## CdZn2O3 [Cc]
r²SCAN results
Fröhlich α for holes: 1.5
electron polaron coupling constant α: 0.45

## ordered In0.75Al0.25Sb [I-42m]
r²SCAN results
Fröhlich α for holes: 0.12
electron polaron coupling constant α: 0.045

## beta-Ge3N4
r²SCAN results
Fröhlich α for holes: 2.9
electron polaron coupling constant α: 0.70

## BiInSe3 [R3m]
r²SCAN results
Fröhlich α for holes: 1.3
electron polaron coupling constant α: 0.63